| Compound | Method | Remark | Result |
|---|---|---|---|
| I4/mmm In(101) on top of P63/mmc MoTe2(0001) | r²SCAN+rVV10 | this method failed a lab check: work of separation | work of separation 0.47 J/m² |
| P63/mmc La(0001) on P63/mmc InGaO3(0001) | r²SCAN+rVV10 | this method failed a lab check: work of separation | work of separation 3.85 J/m² |
| F-43m GaP(110) on top of F-43m GaAs(110) | r²SCAN+rVV10 | - | work of separation 1.87 J/m²; shortest distance across 2.37 Å; interface dipole 0.09 eV |
| Fm-3m YN(100) on top of F-43m ZnSe(100) | r²SCAN+rVV10 | - | work of separation 1.12 J/m²; shortest distance across 1.96 Å; interface dipole -1.57 eV |